First-principles data

Compound, Symmetry, System, Functional, Remark, Result
monoclinic As2Te3, -, "vanadium at the As position (6-fold site), sublattice concentration 1/12", SOGGA11, -, net spin magnetization integrated over the cell 2.001 μB; maximum site-projected spin moment 1.810 μB
ZnGaAlS4, I-4, "Bi at the Zn position, sublattice concentration 1/5", r²SCAN, -, net spin magnetization integrated over the cell 0.996 μB; maximum site-projected spin moment 0.317 μB
Cd2ZnTe3, P1, "V substituting for Zn (site 2 of 2), 1 in 4", TM, -, net spin magnetization integrated over the cell 3.001 μB; maximum site-projected spin moment 2.511 μB
MgAg2GeS4, I-4, "P at the S position, sublattice concentration 1/16", MS0, -, net spin magnetization integrated over the cell 0.998 μB; maximum site-projected spin moment 0.237 μB
M-type GdTaO4, C2/c, "Bi substituting for Ta, 1 in 4", r²SCAN, -, net spin magnetization integrated over the cell 28 μB; maximum site-projected spin moment 6.932 μB
NaN3, R-3m, "neutral Na interstitial, 32-atom cell", GGA-PBEsol, "doubtful: the moment doesn't fit the electron count, so bands are partly filled on this k-mesh", net spin magnetization integrated over the cell 0.875 μB; maximum site-projected spin moment 0.053 μB
Fe2P2O7, P21/c, "neutral Cu interstitial, 44-atom cell", TASK, -, net spin magnetization integrated over the cell 31 μB; maximum site-projected spin moment 3.756 μB
open-framework Si (Si24), -, "substitutional Co dopant (site 1 of 3), sublattice concentration 1/60", PBEsol+SOC, -, net spin magnetization integrated over the cell 1.017 μB; maximum site-projected spin moment 0.540 μB; largest magnitude of the atomic orbital moment μ_L 0.021 μB
NaO, P63/mmc, "neutral Cu interstitial, supercell size: 32 atoms", r2SCAN+D3(BJ), -, net spin magnetization integrated over the cell 1 μB; maximum site-projected spin moment 0.286 μB
Fe2ZrO5, Cmcm, "neutral vacant O site (next to 2 Fe and 2 Zr), supercell size: 48 atoms", DD-r2SCANH, -, net spin magnetization integrated over the cell 0.000 μB; maximum site-projected spin moment 4.084 μB
Sc2CdSnO6, R3, "neutral vacant Sc site (site 1 of 2), supercell size: 40 atoms", LMBJ, -, net spin magnetization integrated over the cell 3 μB; maximum site-projected spin moment 0.758 μB
Ga4Al2N3P3, P2, "neutral Al vacancy (site 2 of 2), 24-atom cell", M11, doubtful, net spin magnetization integrated over the cell 0.250 μB; maximum site-projected spin moment 0.046 μB
In3Ga2Al3As8, P222, "neutral vacant As site (next to 2 Al, 1 Ga and 1 In), supercell size: 32 atoms", TASK, doubtful, net spin magnetization integrated over the cell 0.333 μB; maximum site-projected spin moment 0.052 μB
Ba2GaNbO6, P4/mmm, "F at the O position (next to 1 Ga and 1 Nb), sublattice concentration 1/24", GGA-PBEsol, doubtful, net spin magnetization integrated over the cell 0.111 μB; maximum site-projected spin moment 0.013 μB
CrSbSe3, Pnma, "Hg at the Sb position, sublattice concentration 1/8", GGA-PBEsol, -, net spin magnetization integrated over the cell 23 μB; maximum site-projected spin moment 2.839 μB
CsScS2, R3m, "neutral vacant S site (site 2 of 2), supercell size: 28 atoms", GGA-PBEsol, "doubtful: the moment doesn't fit the electron count, so bands are partly filled on this k-mesh", net spin magnetization integrated over the cell 1.108 μB; maximum site-projected spin moment 0.078 μB